At the r2SCAN meta-GGA level, Y3Ru2Hg (space group P4/mmm, #123) shows an incompressibility of 94 GPa. At the r2SCAN meta-GGA level, Er2FeCo2 (space group Cmce) shows an incompressibility of 94 GPa.